Relaxed structures from a DFT study of these cases:
- a 2-atom Mg cluster on Mo(110), with half a layer of O in threefold hollows (2×1)
- a single Mg adatom on Mo(110), with half a layer of O in threefold hollows (2×1)
- a 3-atom Mg cluster on Mo(110), with half a layer of O in threefold hollows (2×1)

They can include metastable forms and reference structures, such as a clean host or a free molecule. Learned potentials proposed many of the starting structures, and made any amorphous part.

A slab (MgMo64O8), relaxed in r2SCAN+rVV10 with the first 32 atoms held:
73
Lattice="10.8912 0 0 -3.6304 10.2683 0 0 0 26.3" pbc="T T F"
Mo 0.908 1.284 2
Mo 3.63 1.284 2
Mo 6.353 1.284 2
Mo 9.076 1.284 2
Mo 0 3.851 2
Mo 2.723 3.851 2
Mo 5.446 3.851 2
Mo 8.168 3.851 2
Mo -0.908 6.418 2
Mo 1.815 6.418 2
Mo 4.538 6.418 2
Mo 7.261 6.418 2
Mo -1.815 8.985 2
Mo 0.908 8.985 2
Mo 3.63 8.985 2
Mo 6.353 8.985 2
Mo 0 0 4.223
Mo 2.723 0 4.223
Mo 5.446 0 4.223
Mo 8.168 0 4.223
Mo -0.908 2.567 4.223
Mo 1.815 2.567 4.223
Mo 4.538 2.567 4.223
Mo 7.261 2.567 4.223
Mo -1.815 5.134 4.223
Mo 0.908 5.134 4.223
Mo 3.63 5.134 4.223
Mo 6.353 5.134 4.223
Mo -2.723 7.701 4.223
Mo 0 7.701 4.223
Mo 2.723 7.701 4.223
Mo 5.446 7.701 4.223
Mo 3.615 1.297 6.437
Mo 9.058 1.295 6.43
Mo 2.702 3.866 6.428
Mo 8.149 3.863 6.429
Mo 1.79 6.437 6.417
Mo 7.245 6.44 6.427
Mo 0.891 9.001 6.437
Mo 6.338 9.006 6.426
Mo 0.907 1.288 6.483
Mo 6.344 1.297 6.496
Mo -0.008 3.856 6.476
Mo 5.447 3.86 6.485
Mo -0.91 6.42 6.483
Mo 4.55 6.438 6.462
Mo -1.818 8.992 6.485
Mo 3.626 8.99 6.487
Mo 5.334 0.088 8.64
Mo 10.779 0.066 8.63
Mo 4.415 2.645 8.632
Mo 9.863 2.651 8.626
Mo 8.969 5.216 8.637
Mo 3.481 5.259 8.567
Mo 2.615 7.776 8.643
Mo 8.054 7.775 8.636
Mo 1.833 2.523 8.705
Mo 7.284 2.535 8.718
Mo 0.921 5.103 8.696
Mo 6.378 5.105 8.675
Mo 5.444 7.638 8.701
Mo 0.014 7.671 8.694
Mo -0.891 10.233 8.704
Mo 4.56 10.22 8.706
O 1.285 0.893 9.819
O 6.764 0.895 9.822
O 0.4 3.468 9.812
O -0.504 6.046 9.823
O -1.421 8.606 9.816
O 4.031 8.602 9.828
O 5.94 3.461 9.966
O 5.041 5.999 9.974
Mg 4.532 4.369 10.96

A slab (MgMo64O8), relaxed in RPBE with the first 32 atoms held:
73
Lattice="10.8912 0 0 -3.6304 10.2683 0 0 0 26.3" pbc="T T F"
Mo 0.908 1.284 2
Mo 3.63 1.284 2
Mo 6.353 1.284 2
Mo 9.076 1.284 2
Mo 0 3.851 2
Mo 2.723 3.851 2
Mo 5.446 3.851 2
Mo 8.168 3.851 2
Mo -0.908 6.418 2
Mo 1.815 6.418 2
Mo 4.538 6.418 2
Mo 7.261 6.418 2
Mo -1.815 8.985 2
Mo 0.908 8.985 2
Mo 3.63 8.985 2
Mo 6.353 8.985 2
Mo 0 0 4.223
Mo 2.723 0 4.223
Mo 5.446 0 4.223
Mo 8.168 0 4.223
Mo -0.908 2.567 4.223
Mo 1.815 2.567 4.223
Mo 4.538 2.567 4.223
Mo 7.261 2.567 4.223
Mo -1.815 5.134 4.223
Mo 0.908 5.134 4.223
Mo 3.63 5.134 4.223
Mo 6.353 5.134 4.223
Mo -2.723 7.701 4.223
Mo 0 7.701 4.223
Mo 2.723 7.701 4.223
Mo 5.446 7.701 4.223
Mo 0.908 1.287 6.528
Mo 3.613 1.297 6.479
Mo 6.344 1.295 6.542
Mo 9.055 1.297 6.471
Mo -0.006 3.854 6.522
Mo 2.701 3.865 6.47
Mo 5.448 3.857 6.529
Mo 8.144 3.865 6.472
Mo -0.908 6.418 6.527
Mo 1.791 6.437 6.455
Mo 4.55 6.433 6.503
Mo 7.242 6.441 6.469
Mo -1.817 8.989 6.53
Mo 0.888 9.001 6.477
Mo 3.627 8.987 6.532
Mo 6.336 9.007 6.465
Mo 3.484 5.254 8.645
Mo 5.33 0.091 8.715
Mo 10.775 0.076 8.704
Mo 4.414 2.649 8.709
Mo 9.861 2.657 8.701
Mo 8.964 5.223 8.711
Mo 2.611 7.778 8.716
Mo 8.049 7.784 8.71
Mo 1.822 2.528 8.787
Mo 7.276 2.539 8.8
Mo 0.913 5.106 8.774
Mo 6.365 5.107 8.762
Mo 5.435 7.644 8.78
Mo 0.003 7.673 8.773
Mo -0.903 10.236 8.783
Mo 4.548 10.225 8.782
O 1.287 0.892 9.938
O 6.763 0.896 9.938
O 0.4 3.47 9.931
O -0.502 6.043 9.938
O -1.419 8.607 9.933
O 4.031 8.603 9.94
O 5.958 3.47 10.087
O 5.055 6.018 10.093
Mg 4.485 4.357 11.095

A slab (MgMo64O8), relaxed in PBEsol with the first 32 atoms held:
73
Lattice="10.8912 0 0 -3.6304 10.2683 0 0 0 26.3" pbc="T T F"
Mo 0.908 1.284 2
Mo 3.63 1.284 2
Mo 6.353 1.284 2
Mo 9.076 1.284 2
Mo 0 3.851 2
Mo 2.723 3.851 2
Mo 5.446 3.851 2
Mo 8.168 3.851 2
Mo -0.908 6.418 2
Mo 1.815 6.418 2
Mo 4.538 6.418 2
Mo 7.261 6.418 2
Mo -1.815 8.985 2
Mo 0.908 8.985 2
Mo 3.63 8.985 2
Mo 6.353 8.985 2
Mo 0 0 4.223
Mo 2.723 0 4.223
Mo 5.446 0 4.223
Mo 8.168 0 4.223
Mo -0.908 2.567 4.223
Mo 1.815 2.567 4.223
Mo 4.538 2.567 4.223
Mo 7.261 2.567 4.223
Mo -1.815 5.134 4.223
Mo 0.908 5.134 4.223
Mo 3.63 5.134 4.223
Mo 6.353 5.134 4.223
Mo -2.723 7.701 4.223
Mo 0 7.701 4.223
Mo 2.723 7.701 4.223
Mo 5.446 7.701 4.223
Mo 3.614 1.295 6.416
Mo 9.057 1.297 6.41
Mo 2.702 3.865 6.409
Mo 8.147 3.865 6.409
Mo 1.79 6.438 6.396
Mo 4.548 6.437 6.436
Mo 7.244 6.442 6.407
Mo 0.89 9.001 6.416
Mo 6.336 9.008 6.407
Mo 0.905 1.29 6.46
Mo 6.341 1.297 6.473
Mo -0.009 3.858 6.455
Mo 5.445 3.86 6.459
Mo -0.912 6.422 6.46
Mo -1.821 8.993 6.461
Mo 3.624 8.99 6.464
Mo 3.488 5.263 8.527
Mo 5.34 0.094 8.599
Mo 10.784 0.081 8.589
Mo 4.423 2.65 8.584
Mo 9.868 2.663 8.585
Mo 6.365 5.11 8.629
Mo 8.972 5.226 8.594
Mo 0.004 7.675 8.648
Mo 2.618 7.784 8.6
Mo 8.058 7.788 8.592
Mo 1.822 2.53 8.66
Mo 7.274 2.54 8.67
Mo 0.911 5.108 8.65
Mo 5.429 7.643 8.652
Mo -0.903 10.238 8.656
Mo 4.55 10.228 8.656
O 1.302 0.894 9.777
O 6.774 0.897 9.777
O 0.411 3.47 9.771
O -0.496 6.044 9.777
O -1.41 8.607 9.771
O 4.04 8.607 9.78
O 5.953 3.466 9.914
O 5.05 6.008 9.923
Mg 4.509 4.358 10.907

A slab (Mg2Mo64O8), relaxed in r2SCAN+rVV10 with the first 32 atoms held:
74
Lattice="10.8912 0 0 -3.6304 10.2683 0 0 0 26.3" pbc="T T F"
Mo 0.908 1.284 2
Mo 3.63 1.284 2
Mo 6.353 1.284 2
Mo 9.076 1.284 2
Mo 0 3.851 2
Mo 2.723 3.851 2
Mo 5.446 3.851 2
Mo 8.168 3.851 2
Mo -0.908 6.418 2
Mo 1.815 6.418 2
Mo 4.538 6.418 2
Mo 7.261 6.418 2
Mo -1.815 8.985 2
Mo 0.908 8.985 2
Mo 3.63 8.985 2
Mo 6.353 8.985 2
Mo 0 0 4.223
Mo 2.723 0 4.223
Mo 5.446 0 4.223
Mo 8.168 0 4.223
Mo -0.908 2.567 4.223
Mo 1.815 2.567 4.223
Mo 4.538 2.567 4.223
Mo 7.261 2.567 4.223
Mo -1.815 5.134 4.223
Mo 0.908 5.134 4.223
Mo 3.63 5.134 4.223
Mo 6.353 5.134 4.223
Mo -2.723 7.701 4.223
Mo 0 7.701 4.223
Mo 2.723 7.701 4.223
Mo 5.446 7.701 4.223
Mo 3.613 1.298 6.445
Mo 9.068 1.296 6.435
Mo 2.704 3.863 6.427
Mo 8.152 3.872 6.425
Mo 1.799 6.439 6.426
Mo 7.246 6.441 6.42
Mo 0.889 9.005 6.43
Mo 6.339 9.003 6.431
Mo 0.9 1.296 6.501
Mo 6.347 1.289 6.474
Mo 5.429 3.848 6.468
Mo 0 3.858 6.492
Mo -0.902 6.427 6.485
Mo 4.531 6.428 6.471
Mo -1.817 8.992 6.488
Mo 3.626 8.99 6.48
Mo 5.337 0.063 8.63
Mo 10.782 0.081 8.64
Mo 7.261 2.501 8.647
Mo 4.424 2.696 8.636
Mo 6.335 5.102 8.64
Mo 3.531 5.215 8.632
Mo 8.912 5.2 8.648
Mo 2.607 7.781 8.632
Mo 8.06 7.784 8.634
Mo 1.848 2.54 8.722
Mo 9.839 2.674 8.666
Mo 0.929 5.111 8.66
Mo 0.011 7.644 8.7
Mo 5.464 7.662 8.688
Mo -0.888 10.227 8.711
Mo 4.566 10.225 8.698
O 1.313 0.9 9.828
O 6.75 0.879 9.809
O 4.961 6.034 9.829
O -1.404 8.602 9.823
O 4.032 8.599 9.81
O 5.966 3.446 9.968
O 0.494 3.475 9.966
O -0.386 6.013 9.963
Mg 7.459 4.037 11.11
Mg -0.628 4.506 11.203

A slab (Mg2Mo64O8), relaxed in r2SCAN+rVV10 with the first 32 atoms held:
74
Lattice="10.8912 0 0 -3.6304 10.2683 0 0 0 26.3" pbc="T T F"
Mo 0.908 1.284 2
Mo 3.63 1.284 2
Mo 6.353 1.284 2
Mo 9.076 1.284 2
Mo 0 3.851 2
Mo 2.723 3.851 2
Mo 5.446 3.851 2
Mo 8.168 3.851 2
Mo -0.908 6.418 2
Mo 1.815 6.418 2
Mo 4.538 6.418 2
Mo 7.261 6.418 2
Mo -1.815 8.985 2
Mo 0.908 8.985 2
Mo 3.63 8.985 2
Mo 6.353 8.985 2
Mo 0 0 4.223
Mo 2.723 0 4.223
Mo 5.446 0 4.223
Mo 8.168 0 4.223
Mo -0.908 2.567 4.223
Mo 1.815 2.567 4.223
Mo 4.538 2.567 4.223
Mo 7.261 2.567 4.223
Mo -1.815 5.134 4.223
Mo 0.908 5.134 4.223
Mo 3.63 5.134 4.223
Mo 6.353 5.134 4.223
Mo -2.723 7.701 4.223
Mo 0 7.701 4.223
Mo 2.723 7.701 4.223
Mo 5.446 7.701 4.223
Mo 3.605 1.311 6.415
Mo 9.057 1.306 6.437
Mo 2.708 3.87 6.435
Mo 1.81 6.424 6.423
Mo 7.245 6.432 6.441
Mo 0.897 9.015 6.394
Mo 6.338 9 6.44
Mo 0.901 1.293 6.484
Mo 6.362 1.301 6.48
Mo -0.007 3.857 6.494
Mo 5.443 3.857 6.49
Mo 8.155 3.868 6.452
Mo -0.92 6.41 6.456
Mo 4.534 6.431 6.5
Mo -1.837 9.001 6.468
Mo 3.636 8.989 6.49
Mo -0.028 7.654 8.512
Mo 5.305 0.106 8.568
Mo 10.787 0.087 8.639
Mo 4.431 2.653 8.637
Mo 3.514 5.22 8.646
Mo 8.98 5.262 8.648
Mo 8.067 7.793 8.646
Mo 1.83 2.533 8.695
Mo 7.265 2.482 8.725
Mo 9.867 2.638 8.657
Mo 0.933 5.11 8.713
Mo 6.399 5.087 8.717
Mo 5.468 7.668 8.715
Mo 2.566 7.777 8.668
Mo -0.884 10.232 8.683
Mo 4.549 10.228 8.689
O 1.334 0.896 9.825
O 0.398 3.473 9.823
O 5.857 3.459 9.83
O 4.965 6.02 9.823
O -1.259 8.565 9.919
O 6.783 0.796 9.984
O -0.383 6.1 9.96
O 4.114 8.591 9.956
Mg 0.157 7.706 11.146
Mg 2.739 9.434 11.102

A slab (Mg2Mo64O8), relaxed in RPBE with the first 32 atoms held:
74
Lattice="10.8912 0 0 -3.6304 10.2683 0 0 0 26.3" pbc="T T F"
Mo 0.908 1.284 2
Mo 3.63 1.284 2
Mo 6.353 1.284 2
Mo 9.076 1.284 2
Mo 0 3.851 2
Mo 2.723 3.851 2
Mo 5.446 3.851 2
Mo 8.168 3.851 2
Mo -0.908 6.418 2
Mo 1.815 6.418 2
Mo 4.538 6.418 2
Mo 7.261 6.418 2
Mo -1.815 8.985 2
Mo 0.908 8.985 2
Mo 3.63 8.985 2
Mo 6.353 8.985 2
Mo 0 0 4.223
Mo 2.723 0 4.223
Mo 5.446 0 4.223
Mo 8.168 0 4.223
Mo -0.908 2.567 4.223
Mo 1.815 2.567 4.223
Mo 4.538 2.567 4.223
Mo 7.261 2.567 4.223
Mo -1.815 5.134 4.223
Mo 0.908 5.134 4.223
Mo 3.63 5.134 4.223
Mo 6.353 5.134 4.223
Mo -2.723 7.701 4.223
Mo 0 7.701 4.223
Mo 2.723 7.701 4.223
Mo 5.446 7.701 4.223
Mo 0.901 1.294 6.546
Mo 3.61 1.299 6.484
Mo 6.349 1.288 6.519
Mo 9.063 1.297 6.478
Mo 5.433 3.848 6.51
Mo 0.002 3.856 6.536
Mo 2.701 3.863 6.469
Mo 8.15 3.872 6.469
Mo -0.9 6.423 6.528
Mo 1.796 6.44 6.468
Mo 4.535 6.424 6.514
Mo 7.246 6.439 6.462
Mo -1.816 8.989 6.531
Mo 0.887 9.006 6.468
Mo 3.628 8.988 6.524
Mo 6.336 9.003 6.471
Mo 5.332 0.074 8.701
Mo 10.778 0.085 8.715
Mo 7.256 2.511 8.737
Mo 4.419 2.697 8.713
Mo 9.839 2.676 8.741
Mo 0.919 5.112 8.747
Mo 6.334 5.102 8.727
Mo 3.527 5.22 8.705
Mo 8.917 5.2 8.729
Mo 2.605 7.791 8.705
Mo 8.058 7.788 8.706
Mo 1.839 2.544 8.803
Mo 0.001 7.649 8.778
Mo 5.455 7.664 8.765
Mo -0.9 10.23 8.787
Mo 4.553 10.229 8.776
O 1.314 0.901 9.944
O 6.748 0.877 9.927
O 4.964 6.032 9.943
O -1.402 8.602 9.938
O 4.036 8.598 9.926
O 5.95 3.445 10.087
O 0.505 3.478 10.088
O -0.37 6.032 10.085
Mg 7.455 4.06 11.267
Mg -0.641 4.51 11.363

A slab (Mg2Mo64O8), relaxed in PBEsol with the first 32 atoms held:
74
Lattice="10.8912 0 0 -3.6304 10.2683 0 0 0 26.3" pbc="T T F"
Mo 0.908 1.284 2
Mo 3.63 1.284 2
Mo 6.353 1.284 2
Mo 9.076 1.284 2
Mo 0 3.851 2
Mo 2.723 3.851 2
Mo 5.446 3.851 2
Mo 8.168 3.851 2
Mo -0.908 6.418 2
Mo 1.815 6.418 2
Mo 4.538 6.418 2
Mo 7.261 6.418 2
Mo -1.815 8.985 2
Mo 0.908 8.985 2
Mo 3.63 8.985 2
Mo 6.353 8.985 2
Mo 0 0 4.223
Mo 2.723 0 4.223
Mo 5.446 0 4.223
Mo 8.168 0 4.223
Mo -0.908 2.567 4.223
Mo 1.815 2.567 4.223
Mo 4.538 2.567 4.223
Mo 7.261 2.567 4.223
Mo -1.815 5.134 4.223
Mo 0.908 5.134 4.223
Mo 3.63 5.134 4.223
Mo 6.353 5.134 4.223
Mo -2.723 7.701 4.223
Mo 0 7.701 4.223
Mo 2.723 7.701 4.223
Mo 5.446 7.701 4.223
Mo 3.612 1.299 6.424
Mo 6.345 1.289 6.449
Mo 9.065 1.295 6.416
Mo 5.429 3.849 6.444
Mo 2.703 3.863 6.407
Mo 8.151 3.872 6.405
Mo 1.798 6.441 6.405
Mo 4.531 6.428 6.448
Mo 7.247 6.442 6.401
Mo 0.887 9.005 6.409
Mo 6.338 9.004 6.411
Mo 0.898 1.298 6.478
Mo -0.001 3.858 6.468
Mo -0.904 6.425 6.461
Mo -1.82 8.992 6.463
Mo 3.624 8.991 6.457
Mo 5.341 0.077 8.583
Mo 10.788 0.09 8.599
Mo 7.254 2.507 8.605
Mo 4.432 2.704 8.597
Mo 9.847 2.679 8.623
Mo 0.923 5.116 8.616
Mo 6.327 5.107 8.598
Mo 3.535 5.224 8.589
Mo 8.923 5.206 8.609
Mo 5.456 7.667 8.642
Mo 2.613 7.793 8.59
Mo 8.066 7.793 8.593
Mo 1.841 2.546 8.675
Mo -0.001 7.65 8.65
Mo -0.9 10.232 8.66
Mo 4.554 10.23 8.651
O 1.326 0.903 9.782
O 6.76 0.878 9.765
O 4.967 6.036 9.782
O -1.392 8.606 9.777
O 4.043 8.6 9.765
O 5.957 3.446 9.915
O 0.505 3.475 9.913
O -0.374 6.024 9.914
Mg 7.482 4.061 11.038
Mg -0.628 4.504 11.155

A slab (Mg3Mo64O8), relaxed in r2SCAN+rVV10 with the first 32 atoms held:
75
Lattice="10.8912 0 0 -3.6304 10.2683 0 0 0 26.3" pbc="T T F"
Mo 0.908 1.284 2
Mo 3.63 1.284 2
Mo 6.353 1.284 2
Mo 9.076 1.284 2
Mo 0 3.851 2
Mo 2.723 3.851 2
Mo 5.446 3.851 2
Mo 8.168 3.851 2
Mo -0.908 6.418 2
Mo 1.815 6.418 2
Mo 4.538 6.418 2
Mo 7.261 6.418 2
Mo -1.815 8.985 2
Mo 0.908 8.985 2
Mo 3.63 8.985 2
Mo 6.353 8.985 2
Mo 0 0 4.223
Mo 2.723 0 4.223
Mo 5.446 0 4.223
Mo 8.168 0 4.223
Mo -0.908 2.567 4.223
Mo 1.815 2.567 4.223
Mo 4.538 2.567 4.223
Mo 7.261 2.567 4.223
Mo -1.815 5.134 4.223
Mo 0.908 5.134 4.223
Mo 3.63 5.134 4.223
Mo 6.353 5.134 4.223
Mo -2.723 7.701 4.223
Mo 0 7.701 4.223
Mo 2.723 7.701 4.223
Mo 5.446 7.701 4.223
Mo 0.943 1.26 6.433
Mo 3.661 1.282 6.43
Mo 6.352 1.27 6.44
Mo 0.006 3.831 6.427
Mo 2.743 3.849 6.448
Mo 5.446 3.844 6.432
Mo 1.845 6.423 6.445
Mo 4.541 6.415 6.433
Mo 3.632 8.978 6.444
Mo 9.056 1.274 6.472
Mo 8.161 3.832 6.475
Mo -0.882 6.414 6.457
Mo 7.253 6.408 6.485
Mo -1.787 8.975 6.48
Mo 0.921 8.993 6.473
Mo 6.342 8.975 6.501
Mo -0.724 2.457 8.621
Mo 1.922 2.464 8.564
Mo 4.595 2.546 8.584
Mo 1.005 4.996 8.618
Mo -1.706 5.106 8.621
Mo 3.667 5.109 8.594
Mo 2.739 7.663 8.594
Mo 1.817 10.248 8.58
Mo 8.141 0.138 8.7
Mo 7.226 2.686 8.677
Mo 6.316 5.241 8.667
Mo 0.073 7.529 8.665
Mo -2.638 7.65 8.683
Mo 5.408 7.818 8.715
Mo -3.594 10.237 8.664
Mo -0.91 10.202 8.682
O -2.269 9.334 9.888
O 5.823 9.46 9.869
O 8.613 1.853 9.991
O -0.425 4.095 10.003
O 7.633 4.36 10.029
O 6.695 6.863 10.005
O -1.42 6.746 10.097
Mg 8.954 3.401 11.21
Mg -0.178 5.678 11.252
Mg 7.929 6.016 11.252
O -1.688 5 12.267

A slab (Mg3Mo64O8), relaxed in r2SCAN+rVV10 with the first 32 atoms held:
75
Lattice="10.8912 0 0 -3.6304 10.2683 0 0 0 26.3" pbc="T T F"
Mo 0.908 1.284 2
Mo 3.63 1.284 2
Mo 6.353 1.284 2
Mo 9.076 1.284 2
Mo 0 3.851 2
Mo 2.723 3.851 2
Mo 5.446 3.851 2
Mo 8.168 3.851 2
Mo -0.908 6.418 2
Mo 1.815 6.418 2
Mo 4.538 6.418 2
Mo 7.261 6.418 2
Mo -1.815 8.985 2
Mo 0.908 8.985 2
Mo 3.63 8.985 2
Mo 6.353 8.985 2
Mo 0 0 4.223
Mo 2.723 0 4.223
Mo 5.446 0 4.223
Mo 8.168 0 4.223
Mo -0.908 2.567 4.223
Mo 1.815 2.567 4.223
Mo 4.538 2.567 4.223
Mo 7.261 2.567 4.223
Mo -1.815 5.134 4.223
Mo 0.908 5.134 4.223
Mo 3.63 5.134 4.223
Mo 6.353 5.134 4.223
Mo -2.723 7.701 4.223
Mo 0 7.701 4.223
Mo 2.723 7.701 4.223
Mo 5.446 7.701 4.223
Mo 3.63 1.299 6.441
Mo 6.319 1.285 6.43
Mo 2.727 3.853 6.434
Mo 1.822 6.424 6.437
Mo 4.533 6.407 6.435
Mo 7.236 6.424 6.407
Mo 0.909 9 6.435
Mo 0.933 1.289 6.484
Mo 9.058 1.287 6.462
Mo 5.428 3.834 6.456
Mo 8.149 3.849 6.466
Mo 0.008 3.863 6.498
Mo -0.902 6.437 6.47
Mo -1.803 9.013 6.464
Mo 3.63 8.983 6.47
Mo 6.338 9.01 6.469
Mo 5.421 0.005 8.571
Mo 8.043 0.092 8.599
Mo 4.55 2.602 8.59
Mo 9.962 2.571 8.636
Mo 3.624 5.178 8.599
Mo 8.977 5.208 8.621
Mo 6.262 5.287 8.604
Mo 2.673 7.681 8.557
Mo 8.088 7.722 8.563
Mo 1.89 2.468 8.707
Mo 7.284 2.631 8.671
Mo 0.969 5.044 8.668
Mo 0.03 7.595 8.677
Mo 5.396 7.809 8.69
Mo -0.906 10.125 8.687
Mo 10.78 0.124 8.8
O 1.419 0.831 9.882
O 5.731 9.418 9.876
O 0.572 3.393 9.969
O 7.676 6.178 10.025
O -1.371 8.415 9.995
O 8.75 3.499 10.056
O -0.339 5.92 10.053
Mg -0.633 4.261 11.23
Mg 7.463 4.546 11.22
Mg -1.693 6.852 11.219
O 8.961 5.232 12.253

A slab (Mg3Mo64O8), relaxed in RPBE with the first 32 atoms held:
75
Lattice="10.8912 0 0 -3.6304 10.2683 0 0 0 26.3" pbc="T T F"
Mo 0.908 1.284 2
Mo 3.63 1.284 2
Mo 6.353 1.284 2
Mo 9.076 1.284 2
Mo 0 3.851 2
Mo 2.723 3.851 2
Mo 5.446 3.851 2
Mo 8.168 3.851 2
Mo -0.908 6.418 2
Mo 1.815 6.418 2
Mo 4.538 6.418 2
Mo 7.261 6.418 2
Mo -1.815 8.985 2
Mo 0.908 8.985 2
Mo 3.63 8.985 2
Mo 6.353 8.985 2
Mo 0 0 4.223
Mo 2.723 0 4.223
Mo 5.446 0 4.223
Mo 8.168 0 4.223
Mo -0.908 2.567 4.223
Mo 1.815 2.567 4.223
Mo 4.538 2.567 4.223
Mo 7.261 2.567 4.223
Mo -1.815 5.134 4.223
Mo 0.908 5.134 4.223
Mo 3.63 5.134 4.223
Mo 6.353 5.134 4.223
Mo -2.723 7.701 4.223
Mo 0 7.701 4.223
Mo 2.723 7.701 4.223
Mo 5.446 7.701 4.223
Mo 0.94 1.262 6.473
Mo 3.661 1.281 6.465
Mo 6.357 1.27 6.478
Mo 9.057 1.273 6.508
Mo 0.001 3.836 6.468
Mo 5.45 3.842 6.472
Mo 8.161 3.836 6.521
Mo 2.739 3.85 6.487
Mo -0.887 6.415 6.507
Mo 1.843 6.424 6.481
Mo 4.547 6.411 6.474
Mo 7.258 6.408 6.534
Mo -1.79 8.975 6.526
Mo 0.919 8.992 6.511
Mo 3.634 8.975 6.483
Mo 6.343 8.976 6.547
Mo 1.928 2.463 8.632
Mo -0.738 2.456 8.697
Mo 4.596 2.544 8.651
Mo 1.012 5.002 8.694
Mo -1.706 5.101 8.727
Mo 3.67 5.11 8.666
Mo 0.082 7.532 8.744
Mo 2.741 7.664 8.668
Mo -3.599 10.237 8.746
Mo 1.819 10.247 8.653
Mo 8.138 0.133 8.778
Mo 7.235 2.684 8.757
Mo 6.32 5.244 8.752
Mo -2.641 7.654 8.78
Mo 5.405 7.816 8.795
Mo -0.9 10.201 8.752
O -2.26 9.367 10.005
O 5.803 9.456 9.985
O 8.597 1.828 10.112
O -0.396 4.072 10.122
O 6.664 6.86 10.134
O 7.604 4.342 10.162
O -1.408 6.766 10.219
Mg 8.964 3.383 11.356
Mg -0.127 5.688 11.389
Mg 7.929 6.024 11.401
O -1.665 5 12.447

A slab (Mg3Mo64O8), relaxed in PBEsol with the first 32 atoms held:
75
Lattice="10.8912 0 0 -3.6304 10.2683 0 0 0 26.3" pbc="T T F"
Mo 0.908 1.284 2
Mo 3.63 1.284 2
Mo 6.353 1.284 2
Mo 9.076 1.284 2
Mo 0 3.851 2
Mo 2.723 3.851 2
Mo 5.446 3.851 2
Mo 8.168 3.851 2
Mo -0.908 6.418 2
Mo 1.815 6.418 2
Mo 4.538 6.418 2
Mo 7.261 6.418 2
Mo -1.815 8.985 2
Mo 0.908 8.985 2
Mo 3.63 8.985 2
Mo 6.353 8.985 2
Mo 0 0 4.223
Mo 2.723 0 4.223
Mo 5.446 0 4.223
Mo 8.168 0 4.223
Mo -0.908 2.567 4.223
Mo 1.815 2.567 4.223
Mo 4.538 2.567 4.223
Mo 7.261 2.567 4.223
Mo -1.815 5.134 4.223
Mo 0.908 5.134 4.223
Mo 3.63 5.134 4.223
Mo 6.353 5.134 4.223
Mo -2.723 7.701 4.223
Mo 0 7.701 4.223
Mo 2.723 7.701 4.223
Mo 5.446 7.701 4.223
Mo 0.944 1.261 6.414
Mo 3.663 1.28 6.41
Mo 6.354 1.268 6.42
Mo 9.059 1.273 6.444
Mo 0.005 3.833 6.404
Mo 2.744 3.849 6.429
Mo 5.448 3.843 6.411
Mo 8.164 3.832 6.448
Mo -0.886 6.415 6.435
Mo 1.845 6.423 6.426
Mo 4.544 6.414 6.413
Mo 3.634 8.975 6.425
Mo 7.257 6.407 6.457
Mo -1.786 8.975 6.454
Mo 0.923 8.992 6.452
Mo 6.344 8.975 6.473
Mo 1.929 2.461 8.525
Mo 4.591 2.542 8.537
Mo 1.817 10.243 8.538
Mo -0.729 2.46 8.579
Mo 7.242 2.682 8.627
Mo 1.015 4.984 8.577
Mo -1.707 5.099 8.585
Mo 3.667 5.105 8.553
Mo 6.326 5.237 8.618
Mo 0.076 7.525 8.622
Mo -2.646 7.657 8.643
Mo 2.736 7.655 8.554
Mo -3.596 10.229 8.622
Mo -0.904 10.189 8.63
Mo 8.15 0.135 8.652
Mo 5.416 7.814 8.665
O -2.272 9.336 9.838
O 5.817 9.455 9.82
O 8.61 1.843 9.938
O -0.424 4.09 9.941
O 7.625 4.349 9.978
O -1.417 6.753 10.027
O 6.69 6.86 9.953
Mg 8.965 3.399 11.16
Mg -0.147 5.69 11.189
Mg 7.938 6.015 11.198
O -1.667 5.007 12.214
